Computed values

Calculations on Ta2Cd (space group I4/mmm) with HSE06 hybrid DFT yield an energy of formation of 0.3 eV/atom. Calculations on trigonal HfPt2S2Se4 (space group P3m1) with rev-vdW-DF2 yield a volume of 22 Å³/atom. Calculations on monoclinic Fe3PtNi4 (space group C2/m) (ε_biax = -4.5% in the (010) plane) with EAM (force field) yield an energy relative to the unstrained cell of 27.83 meV/atom and a mean in-plane stress, positive in tension of -9.995 GPa. With WC, we obtain for Mg2Cu (space group P4/mmm) a density of states within about 0.2 eV of the Fermi level of 0.386 states/eV per atom, a mean Fermi velocity of 9.243 10⁵ m/s and an energy relative to the P-3m1 structure of -89.53 meV/atom. With DFT (PBEsol), we obtain for trigonal MgHgCdTe3 (space group P3m1) a mean electron mass of 0.04 m_e. With revTPSS, we obtain for rhombohedral NbTiCSi (space group R3m) a computed band gap of 0.0 eV. Calculations on orthorhombic ZnBi2O6 (space group Pnnm) with AM05 (remark: doubtful: it includes the strain energy of another functional's geometry) yield an energy of formation of -0.9 eV/atom. Calculations on rhombohedral KB2AsO6 (space group R-3) (lattice fixed to that of KB2SbO6) with SevenNet-0 (machine-learned potential) yield a bulk modulus of 39 GPa.